Formula & Space group & Theory & Fermi velocity [10⁵ m/s] & a-axis plasma frequency [eV] & Plasma frequency for light polarized along b [eV] & Plasma energy along the c direction [eV] \\
\hline
Pr$_2$PdGa$_7$ & No. 115 & r2SCAN & 5.63 & 3.98 & 3.98 & 2.85 \\